| Formula | Symmetry | System | Functional | Remark | Result |
|---|---|---|---|---|---|
| LiCa2NTe | P4/mmm | - | PBEsol+D3 | - | volume 19 Å³ per atom |
| Co3Si | P63/mmc | uniaxially strained by +2.4% along [0001], zero transverse strain | PET-MAD-S 1.6 (machine-learned potential) | - | lowest optical phonon at the zone centre (negative if imaginary) 71.78 cm⁻¹ |
| NbCoSi | P-62m | - | MACE-MPA-0 (machine-learned potential) | - | elastic constant C44 171.5 GPa; Poisson's ratio (Hill average) 0.291; longitudinal speed of sound in a polycrystal 6.991 km/s; transverse speed of sound in a polycrystal 3.795 km/s; elastic Debye temperature 530.3 K |
| CdZn4Te5 | Imm2 | - | PBEsol | - | mean electron effective mass 0.08 electron masses |
| ScMoSnN | P63mc | - | mBEEF | doubtful: it includes the strain energy of another functional's geometry | formation energy -0.7 eV per atom |
| BaBi | C2/m | - | PET-OMAD-S (machine-learned potential) | without LO-TO splitting | highest zone-center phonon frequency 110 cm⁻¹ |
| cadmium metastannate | R3c | - | LDA | - | mean electron effective mass 0.15 electron masses |
| Pb3Sn2SeTe4 | R-3m | +1.6% biaxial strain in the (11-20) plane, other dimensions held | r2SCAN | without LO-TO splitting | highest zone-center phonon frequency 131 cm⁻¹ |
| Sb2S2Te | R3m | - | TM | doubtful: it includes the strain energy of another functional's geometry | energy relative to the R-3m structure -65.38 meV/atom |
| CaSrSi | F-43m | - | PET-MAD-S 1.6+D3(BJ) (machine-learned potential) | - | bulk modulus 37 GPa |
| Ru2AgCu3 | Amm2 | at 6 GPa | HSE06 | - | calculated band gap 0.0 eV |
| MgTaIrZn | F-43m | - | PBEsol | - | formation energy -0.3 eV per atom |
| MgAg2SiTe4 | I-42m | - | PET-OMat-S+D3(BJ) (machine-learned potential) | - | formation energy -0.2 eV per atom |
| Co2RuSi2 | I4/mmm | - | r2SCAN | - | formation energy 0.0 eV per atom |
| rock-salt cadmium monosulfide | Fm-3m | uniaxial strain ∥ [001]: +3% | vdW-DF-C09 | - | energy relative to the unstrained cell 6.901 meV/atom; uniaxial stress, positive in tension 3.475 GPa |
| ordered Cs0.5K0.5GeF3 | Pm | - | mBJ | - | calculated band gap 4.5 eV |
| Ga4AlBN6 | R3 | pressure: 6 GPa | HSE06 | - | calculated band gap 4.3 eV |
| LiFeBr4 | Cmmm | - | r2SCAN | doubtful: it relaxed to a cell whose proportions differ from the given one's by over 8% | formation energy -1.1 eV per atom |
| Y3O4I | P4/mmm | - | LDA | - | formation energy -3.7 eV per atom |
| CrNb | Pm-3m | in the unit cell of TiNb | r2SCAN+SOC | - | net magnetic moment 0.5 μB per atom |
| B3N2P | I-4m2 | +1.5% (110) biaxial strain | PET-MAD-S 1.6 (machine-learned potential) | - | volume 8 Å³ per atom |
| ordered SnSe0.5S1.5 | R-3m | - | optPBE-vdW | - | volume 25 Å³ per atom |
| InAl2As3 | Imm2 | -3.6% biaxial strain in the (001) plane, other dimensions held | PBEsol | - | lowest optical phonon at the zone centre (negative if imaginary) 52.78 cm⁻¹ |
| MgYFe4 | F-43m | - | PBEsol | - | bulk modulus 106 GPa |